Simulation summary

With PET-OMat-S (machine-learned potential), we obtain for Au2ClBr (space group P3m1) (remark: without LO-TO splitting) an ω_max(Γ) of 262 cm-1.
Calculations on Ga2AlAs3 (space group I-4m2) with r2SCAN+D3(BJ) yield a mean atomic volume of 22.6 Å³ per atom.
Calculations on Co6SiBi4 (space group P63/mmc) with PBE yield a lattice parameter a of 5.401 Å and a unit cell dimension c of 15.24 Å.
Calculations on corundum-type titanium(III) oxide (+0.5% strain applied along the [0001] axis) with rVV10 (remark: doubtful) yield a DOS within ~0.2 eV of E_F of 0.459 states/eV per atom.